## CdSe (cadmium(II) selenide), (110)-cut slab, ~8 Å thick
PBEsol results
work function Φ: 5.01 eV

## TiGe2 (titanium digermanide), (010)-cut slab, t ≈ 11 Å, outermost Ge atoms replaced with Si
PBE results
work function Φ: 4.59 eV

## Os2LuSi2 in I4/mmm, (100) surface, 8.2 Å thick film
r²SCAN+rVV10 results
work function Φ: 4.75 eV

## NiGe (nickel monogermanide), (001)-cut slab, t ≈ 12 Å, outermost Ge atoms replaced with Si
PBEsol results
work function Φ: 4.39 eV

## NiCo2Si6 in P-3m1, (10-10) surface, 6.6 Å thick film
PBE results
work function Φ: 4.83 eV

## NiSi2 (nickel disilicide) in Fm-3m, (111) surface, 12.4 Å thick film
PBE results
work function Φ: 4.56 eV
experimental value: NiSi2 (Fm-3m): work function = 5.03 eV

## NiCoRuGe6 in P3m1, (11-20) surface, 8.1 Å thick film
r2SCAN results
work function Φ: 4.69 eV

## PbAg, (110)-cut slab, t ≈ 13 Å, outermost Ag atoms replaced with Au
BLYP results
work function Φ: 3.80 eV

## CGeSi4 in Imm2, (100) surface, 7.2 Å thick film
PBEsol results
work function Φ: 4.82 eV

## Ni2Fe3 in C2/m, (001) surface, 16.5 Å thick film
r²SCAN+rVV10 results
work function Φ: 4.56 eV

## Ni2Pd in I4/mmm, (101) surface, 10.3 Å thick film
PBE results
work function Φ: 4.66 eV

## CuAl in R-3m, (10-11) surface, 9.6 Å thick film
PBE results
work function Φ: 4.15 eV